{"compound": "monoclinic ordered Hf0.5Zr0.5Cl4", "space_group": "P2, no. 3", "system": "biaxially strained by +1.5% in the (001) plane", "method": "r²SCAN+D3(BJ)", "mean atomic volume [A^3/atom]": 27.7}
{"compound": "monoclinic TiNbAl6", "space_group": "C2/m, no. 12", "system": "biaxially strained by -3.6% in the (100) plane", "method": "DFT (PBE)", "mean atomic volume [A^3/atom]": 15.0}
{"compound": "cubic LaGa6", "space_group": "Pm-3m, no. 221", "method": "DFT (PBEsol)", "minimum optical phonon frequency ω_min at the Γ point (imaginary modes negative) [cm^-1]": -64.14}
{"compound": "hexagonal Ta2NbP3", "space_group": "P-62m, no. 189", "system": "at p = 4 GPa", "method": "DFT (PBEsol)", "density of states at the Fermi energy [states/eV per atom]": 0.379}
{"compound": "B2 LiAu", "method": "DFT (PBE)", "density ρ [g/cm^3]": 10.90, "average nearest-neighbor distance [angstrom]": 2.722, "lattice parameter a [angstrom]": 3.143, "minimum distance from Au to any other atom [angstrom]": 2.722}
{"compound": "monoclinic BiGa3N4", "space_group": "Pm, no. 6", "method": "DFT (PBE)", "avg. NN distance at the Bi site (4 neighbors) [angstrom]": 2.340}
{"compound": "monoclinic WReTe4", "space_group": "P2_1/m, no. 11", "system": "at p = 6 GPa", "method": "r²SCAN+rVV10", "mean atomic volume [A^3/atom]": 23.3}
{"compound": "WVN2", "space_group": "Pmma", "method": "optB88-vdW", "remark": "doubtful: it includes the strain energy of another functional's geometry", "E_form [eV atom⁻¹]": -1.03}
{"compound": "trigonal GaAl2As3", "space_group": "P3m1, no. 156", "method": "LDA (VWN)", "calculated minimum vertical band gap [eV]": 0.930}
{"compound": "Mg2SSe", "space_group": "R-3m", "method": "MACE-MPA-0 (machine-learned potential)", "remark": "without LO-TO splitting", "top zone-centre optical mode [cm^-1]": 324}
{"compound": "trigonal ordered HgS0.5Te0.5", "space_group": "P3m1, no. 156", "system": "biaxially strained by +2% in the (0001) plane, cell otherwise fixed", "method": "DFT-LDA", "elastic strain energy [meV per atom]": 8.076, "average in-plane normal stress (+ tensile, − compressive) [GPa]": 2.169}
{"compound": "orthorhombic PbHf3Se8", "space_group": "Cmmm, no. 65", "system": "+0.75% axial strain in the [010] direction", "method": "DFT (PBEsol)", "maximum first-shell Hf–neighbour separation r_max [angstrom]": 2.746, "average strain perpendicular to the loading direction [%]": -0.143}